Computed values

With PBE+U, we obtain for Ag2Mn2Si2O7 (Ama2) an atomic volume of 14.0 Å³/atom.